Calculated properties

## Zr₃N₂ (112̄3) surface in R3̄c
learned potential, on a structure that it relaxed and DFT didn't results
adsorption energy of CO predicted by a machine-learned interatomic potential on its own optimized structure, with no DFT optimization: -3.16 eV

## YRh₂Ge₂ (001) surface in I4/mmm, slab: large
learned potential, on a structure that it relaxed and DFT didn't results
adsorption energy of CO predicted by a machine-learned interatomic potential on its own optimized structure, with no DFT optimization: -0.987 eV

## TaNbC₂ (101̄4) surface in R3̄m
learned potential, on a structure that it relaxed and DFT didn't results
adsorption energy of CO predicted by a machine-learned interatomic potential on its own optimized structure, with no DFT optimization: -0.73 eV

## Ti5C3As2 in R-3m, (01-12) surface
learned potential, on a structure that it relaxed and DFT didn't results
adsorption energy of CO predicted by a machine-learned interatomic potential on its own optimized structure, with no DFT optimization: -0.70 eV